| Compound | Symmetry | System | Functional | E_form [eV] |
|---|---|---|---|---|
| Hf4BN3 | Pm-3m | neutral N interstitial, 32-atom cell, from the pure elements | PET-MAD-S 1.6 (machine-learned potential) | 1.3 |